DFT results

formula & space group & case & method & surface energy [J/m²] \\
\hline
hexagonal Sc$_3$Ga$_4$Ge$_2$(10-10) & P-62m & 11.9 Å thin film & DFT (r2SCAN) & 0.95 \\